DFT results

rev-vdW-DF2 run on adsorbed RuHCl(CO)3 on Al-terminated RuAl(100) (remark: some starts fell apart, so it may be short-lived) finished: Ru-Cl bond length within the adsorbate = 2.55 Å, Ru-H bond length within the adsorbate = 1.66 Å
rev-vdW-DF2 run on RuCl(CO)3* on mixed Ru/Si-terminated RuSi(110) (CsCl structure) (remark: some starts fell apart, so it may be short-lived) finished: Ru-Cl bond length within the adsorbate = 2.48 Å